{"compound": "C12H15ClN2O5", "space_group": "#2", "method": "r2SCAN+rVV10", "average atomic basin volume of carbon from Bader analysis [Å³]": 9.7, "average atomic basin volume of hydrogen from Bader analysis [Å³]": 4.0, "average atomic basin volume of oxygen from Bader analysis [Å³]": 17.4, "average atomic basin volume of nitrogen from Bader analysis [Å³]": 15.4, "average atomic basin volume of chlorine from Bader analysis [Å³]": 28.9}
{"compound": "NdBr2F", "space_group": "R3m", "method": "r2SCAN+rVV10", "remark": "4f levels left out", "energy above the hull (EAH) [meV/atom]": 0.0, "theoretical density [g/cm^3]": 5.24}
{"compound": "Ba2SnGe", "space_group": "#11", "method": "DFT (r2SCAN)", "shortest Sn–Ge distance [Å]": 2.82, "shortest Ba–Ge distance [Å]": 3.51}
{"compound": "ScTi2P", "space_group": "#63", "method": "DFT (r2SCAN)", "unscreened Drude ħω_p [eV]": 2.35, "lowest unscreened intraband plasma energy over electric-field directions [eV]": 2.06, "lowest bulk plasmon energy [eV]": 17.72, "absorptance averaged over the solar spectrum in the opaque limit [%]": 48, "luminous transmittance of a 10 nm thick film [%]": 32, "width of the hyperbolic region [eV]": 0.00}
{"compound": "Sc2AgGa3", "space_group": "#69", "method": "DFT (r2SCAN)", "average atomic basin volume of scandium from Bader analysis [Å³]": 12.1, "average atomic basin volume of silver from Bader analysis [Å³]": 22.5, "average atomic basin volume of gallium from Bader analysis [Å³]": 20.6}
{"compound": "Ag2SnTeS2", "space_group": "#36", "method": "r2SCAN+rVV10", "elastic stiffness constant C44 [GPa]": 10.0, "elastic stiffness constant C55 [GPa]": 9.8, "elastic stiffness constant C66 [GPa]": 9.7}
{"compound": "La2NiCu3", "space_group": "#25", "method": "DFT (r2SCAN)", "elastic stiffness constant C11 [GPa]": 87.6, "elastic stiffness constant C12 [GPa]": 56.0, "elastic stiffness constant C13 [GPa]": 56.1, "elastic stiffness constant C22 [GPa]": 105, "elastic stiffness constant C23 [GPa]": 90.9, "elastic stiffness constant C33 [GPa]": 109}
{"compound": "La3Pd6Ag2", "space_group": "#229", "method": "DFT (r2SCAN)", "La 5d projected DOS at the Fermi level (states/eV per La atom)": 0.28, "La 4f projected DOS at the Fermi level (states/eV per La atom)": 0.027, "Pd 4d projected DOS at the Fermi level (states/eV per Pd atom)": 0.050, "Ag 4d projected DOS at the Fermi level (states/eV per Ag atom)": 0.024}
{"compound": "AuSnSe", "space_group": "#62", "method": "r2SCAN+rVV10", "spectral reflectance R(λ) at 450 nm [%]": 51, "spectral reflectance R(λ) at 550 nm [%]": 50, "spectral reflectance R(λ) at 633 nm [%]": 53, "spectral reflectance R(λ) at 650 nm [%]": 53}
{"compound": "Y6BiP2Te3", "space_group": "#12", "method": "r2SCAN+rVV10", "Im ε_inter at ħω = 0.5 eV": 15, "Im ε_inter at ħω = 0.75 eV": 31, "Im ε_inter at ħω = 1 eV": 9.9, "Im ε_inter at ħω = 1.25 eV": 6.2, "Im ε_inter at ħω = 1.5 eV": 6.0, "Im ε_inter at ħω = 2 eV": 7.2}
{"compound": "C2H3Cl3", "space_group": "P21/c", "method": "r2SCAN+rVV10", "energy above the hull (EAH) [meV/atom]": 145, "cohesive energy [eV atom⁻¹]": 3.62, "theoretical density [g/cm^3]": 1.85}
{"compound": "GeO2N", "space_group": "#10", "method": "r2SCAN+rVV10", "Bader partial charge averaged over Ge sites [e]": 2.53, "Bader partial charge averaged over O sites [e]": -1.26, "Bader partial charge averaged over N sites [e]": 0.00}